DFT results

Crystal, Symmetry, System, Method, κL ∥ a (within one 100 nm grain) [W/(m·K)], Grain-interior phonon thermal conductivity parallel to b at 100 nm grain size [W/(m·K)], Grain-interior phonon thermal conductivity parallel to c at 100 nm grain size [W/(m·K)]
MgScMoO4, Imma, at a temperature of 600 K, r2SCAN+U, 7.8, 7.4, 7.5
Gd3NbO7, C2221, at 300 K, r²SCAN, 1.4, 1.6, 2.3